crystal	case	theory	remark	NQCC C_Q for ¹⁷O [MHz]
amorphous Ga-Zn-O with Ga:Zn = 2:1	O atom (bonded to 2 Ga and 1 Zn at 1.84 to 1.99 Å) (the higher in coupling of 2 such), quenched sample no. 4, free of defects	LAK on r²SCAN geometries	such values missed their lab check; a learned potential made the glass	4.82